First-principles data

| formula | symmetry | case | theory | mean outward displacement of first-shell atoms from the defect site [angstrom] | max. displacement of host atoms [angstrom] |
|---|---|---|---|---|---|
| Ti10Ge3Si3 | Amm2 | neutral Ti vacancy (next to 2 Ge, 3 Si and 10 Ti), 32-atom cell | r²SCAN | 0.001 | 0.105 |
| tetragonal TiBaO3 | - | neutral vacancy on the Ti sublattice, 40-atom supercell | GGA-PBEsol | 0.170 | 0.227 |
| Ag3CsF6 | P1 | neutral vacancy on the Ag sublattice (site 2 of 3), 30-atom supercell | r²SCAN | 0.292 | 0.703 |
| SnGe3 | P3m1 | neutral antisite Sn on the Ge sublattice (site 5 of 6), 32-atom supercell | r²SCAN | 0.110 | 0.129 |
| Sn2Ag3Ni3 | Pmm2 | neutral vacancy on the Sn sublattice (site 2 of 2), 32-atom supercell | r²SCAN | -0.045 | 0.346 |
| OsLiCl6 | C2/m | neutral antisite Cl on the Li sublattice, 32-atom supercell | r2SCAN+rVV10 | 0.184 | 0.588 |
| MgCoNi2C | P4/mmm | neutral Mg-on-Co antisite, 30-atom cell | r²SCAN | 0.163 | 0.163 |
| Sn3In4Au4Sb | P1 | neutral antisite Sb on the In sublattice (next to 4 Au, 3 In and 3 Sn), 36-atom supercell | r²SCAN | 0.041 | 0.072 |